Simulation summary

We ran GGA-PBEsol on WTeO6 (R-3) (1 + 1 superlattice) and found that its electron effective mass is 0.65 m₀. We ran GGA-PBEsol on Cs₂Na₂TeS (P4mm, No. 99) (1/1 SL) and found that its electron effective mass is 0.24 m₀. When Na₂BiSbS₃Te (Cm, No. 8) (1/1 SL) is calculated with MS2, the electron effective mass is 0.24 m₀. We ran GGA-PBEsol on CsSnClIBr (Pmmm, No. 47) (1/1 SL) and found that its electron effective mass is 0.69 m₀. In the lab, ZnSe (F-43m) shows an electron mass of 0.16 m_e (zone-centre band edge, estimated for 0 K). We ran AM05 on 4H-ZnSe (P63mc) and found that its electron effective mass is 0.10 m₀. We ran GGA-PBEsol on Ba₂ZrPbO₆ (P4/mmm, No. 123) (1/1 SL) (remark: doubtful: the gap is so narrow that the bands may be inverted) and found that its electron effective mass is 0.18 m₀. When In₂GaAlAs₂P₂ (Pmm2, No. 25) (3/3 SL) is calculated with GLLB-SC, the electron effective mass is 0.11 m₀. When Mo2S3Se (P3m1) is calculated with GLLB-SC (remark: doubtful), the electron effective mass is 0.59 m₀. When Zr2GeSiO8 (I-4) is calculated with r²SCAN (remark: doubtful), the electron effective mass is 2.08 m₀. When In₂GaP₃ (P3m1, No. 156) is calculated with GGA-PBEsol, the electron effective mass is 0.07 m₀. We ran GGA-PBEsol on Sn₂SiGeC₄ (P3m1, No. 156) (1/1 SL) and found that its electron effective mass is 0.32 m₀. We ran r²SCAN on ordered Hf₀.₅Zr₀.₅O₂ (Pc, No. 7) and found that its electron effective mass is 1.65 m₀. We ran GGA-PBE on Sc₂TaNbO₈ (Cmmm, No. 65) (1/1 SL) (remark: doubtful) and found that its electron effective mass is 0.96 m₀. When WSeS (P-3m1, No. 164) (4/4 SL) is calculated with PBE+D3(BJ) (remark: doubtful), the electron effective mass is 0.44 m₀. In experiments on AlSb (zincblende, F-43m), the electron mass is 0.39 m_e. We ran PBE+D3(BJ) on wurtzite AlSb (P6₃mc, No. 186) and found that its electron effective mass is 0.16 m₀. We ran GGA-PBE on LaYH₂O₄ (P-1, No. 2) (2/2 SL) and found that its electron effective mass is 0.51 m₀.